Calculated properties

crystal	symmetry	system	functional	result
O12ReU3	#229	+0.75% isotropic strain within the (110) plane	GGA-PBEsol	maximum spin magnetic moment on a single atom 0.159 Bohr magnetons; strain energy 1.346 meV per atom; average in-plane stress (tensile positive) 1.653 GPa
Cr7Te8	#12	-	GGA-PBEsol	heat of formation -0.03 eV per atom
CoLaPdSb2	#129	-	TASK	density of states within about 0.2 eV of the Fermi energy 0.394 states/eV per atom
AlAs4In5P2	#99	-	r²SCAN	V/N 21.6 Å³ per atom